We ran PBE+D3(BJ) on TaW₃S₈ in Cm (-1% biaxial strain in the (100) plane) and found that its distance from Ta to its farthest first-shell neighbor is 2.457 Å and its ε⊥ (normal to the (100) plane) is 0.411 %.